Computed values

formula, space group, case, functional, remark, surface energy γ [J/m^2]
LiBa₂ScO₄, #123, (001)-oriented surface, DFT-r2SCAN, may be polar, 1.06
Ba₄HfTi₃O₁₂, #107, (112)-oriented surface, r²SCAN+rVV10, -, 1.37
LiNd2Si2, P4/mbm, (211) surface, DFT-r2SCAN, -, 1.07
PtGe₂Si₂₁O₄₈, #5, (011)-oriented surface, DFT-r2SCAN, -, 1.21
Y₄HgSe₂, #63, (012)-oriented surface, r²SCAN+rVV10, -, 1.09
Sc₂MgRh₄Ge₃, #115, (112)-oriented surface, DFT-r2SCAN, -, 1.09
Rb₂MnTe₂, #72, (110)-oriented surface, DFT-r2SCAN, -, 0.19
HoSc2Fe9, R-3m, (02-21) surface, DFT-r2SCAN, -, 1.96
zinc-blende HgSe, F-43m, (110) surface, r²SCAN+rVV10, -, 0.31
Ca₂ZnWO₆, #14, (10-1)-oriented surface, DFT-r2SCAN, -, 1.06
petzite (Ag₃AuTe₂), -, (310)-oriented surface, r²SCAN+rVV10, perhaps lowered by a distortion, 0.57
LuAlO₃, #62, (120)-oriented surface, r²SCAN+rVV10, -, 2.18
Zr5N2, C2/c, (11-1) surface, DFT-r2SCAN, -, 2.02
PrMg₂Ni₉, #166, (01-15)-oriented surface, DFT-r2SCAN, -, 1.83
K2CdTe2, Ibam, (120) surface, r²SCAN+rVV10, -, 0.30
LaNiCuSi2, I-4m2, "(001) surface, no spin", DFT-r2SCAN, -, 1.62
vasilite (Pd₁₆S₇), -, (111)-oriented surface, DFT-r2SCAN, -, 1.07
Ba₈MgZn₁₅O₂₄, #42, (100)-oriented surface, DFT-r2SCAN, -, 0.84
spinel Lu₂MgSe₄, -, (310)-oriented surface, r²SCAN+rVV10, -, 0.83
ZrAuAl, #186, (10-13)-oriented surface, DFT-r2SCAN, -, 1.76
Nb4Re, R-3m, (01-12) surface, DFT-r2SCAN, -, 2.68
La₇Ti₈MoSb₈O₄₈, #149, (10-11)-oriented surface, DFT-r2SCAN, may be polar, 0.89
Sc₂Fe₃Al, #194, (10-10)-oriented surface, DFT-r2SCAN, -, 1.87
ZrNi₃Si₂, #12, "(401)-oriented surface, non-spin-polarized", DFT-r2SCAN, -, 2.17